* La_Hf–V_O complex at the 180° (100) domain wall in orthorhombic Pca2_1 Hf0.5Zr0.5O2, with the tetragonal pattern reversed and the polar layers in register, cations ordered in planes that alternate along c, charge +1, defect at (0, 0, 0) and (0.25, -0.25, 0.25) of the non-polar parent's cell, 3-fold O site, one defect per 51 Å² of wall: PBEsol on r2SCAN+rVV10 geometries (remark: not checked against measurements; the defect changes its form as the wall passes; the defect's form is only metastable; uncorrected for its images' field, which can attract the wall) absolute value of the defect energy difference between the two domains 0.009 eV
* diffusion of the Sc self-interstitial along the coincidence interface of Al3Sc(111) with O-terminated α-quartz SiO2(0001), matched at 3:4 surface cells, rotated by 30°, SiO2 strained by 1.7% and 1.7%: r²SCAN (remark: this method missed its lab check; an idealized interface; metastable, as the host can rebuild around the defect; a path might leave an antisite behind; may depend on the cell's width; the defect's lowest form includes an antisite, and might come apart; a lower structure may exist) excess migration barrier over bulk for the easiest direction 1.08 eV, migration barrier in the easiest direction minus the bulk's, plus the segregation energy -3.33 eV
* GaAs(100)-(2×2), ending in As dimers with one H each, etch step *AsH + HBr(g) → Br (on 2 Ga) + *AsH-H (HBr splitting its H-Br bond), 1.28 nm² cell: transition-state theory on ωB97M-V//r2SCAN+rVV10 (remark: not checked against measurements) log10 of the rate per vacant site in s⁻¹ for barrier crossing from the gas phase, 1 Torr and 25 °C -6.9, log10 of the rate per vacant site in s⁻¹ for barrier crossing from the gas phase, 1 Torr and 250 °C -2.6, log10 of the rate per vacant site in s⁻¹ for barrier crossing from the gas phase, 1 Torr and 600 °C -0.2, log10 of the surface reaction rate constant in s⁻¹ at 25 °C, from the adsorbed state -2.3, log10 of the surface reaction rate constant in s⁻¹ at 250 °C, from the adsorbed state 4.1, log10 of the surface reaction rate constant in s⁻¹ at 600 °C, from the adsorbed state 7.6
* m-hafnium oxide, In-on-Hf substitution paired with the O vacancy, charge 0, spin 1/2, on the O site with 3 Hf at a mean 2.08 Å, about C1 symmetry, nucleus: O with 2 Hf at 1.99 to 2.03 Å and 1 In at 2.21 Å, 2.21 Å from the atom with the most spin: HSE06 (remark: this charge is never the stable one) ¹⁷O principal hyperfine coupling constant (smallest in magnitude) -26.4 MHz, ¹⁷O HFC principal value A_ii (second largest in magnitude) -26.5 MHz, ¹⁷O principal hyperfine coupling constant (largest in magnitude) -63.3 MHz, core-polarization contribution to the ¹⁷O isotropic hyperfine coupling constant 9.97 MHz